Simulation summary

Ir(cyclo-CCH2CH2CHCHCH2CH2CH)* → Ir* + cyclo-CCH2CH2CHCHCH2CH2CH* on Ir(211) | rev-vdW-DF2 (remark: a much lower path may exist) | TS Ir···C distance (bond cleavage) 2.33 Å | abs(ν_imag) at the TS, rigid slab 38 cm-1 | net QTAIM charge on the adsorbate in the transition state -0.13 e | ZPE correction to the forward barrier -0.09 eV